DFT results

At the r2SCAN+rVV10 level, atomic Cr on a single SnS2 sheet (1T polytype, isolated adatom) (remark: this method missed its lab check on metal adatoms) shows an energy change on adsorbing an isolated atom on the surface (negative if bound) of -3.204 eV.